First-principles data

| Crystal | Symmetry | Theory | Shear modulus G [GPa] | Tensile modulus [GPa] |
|---|---|---|---|---|
| Ir5Mn | No. 12 | r2SCAN meta-GGA | 192 | 479 |
| CuPt2Ti | No. 123 | r2SCAN+rVV10 | 64 | 176 |
| WRu5Ca24O36 | No. 2 | r2SCAN meta-GGA | 48 | 127 |
| ScGeSi | No. 63 | r2SCAN meta-GGA | 67 | 161 |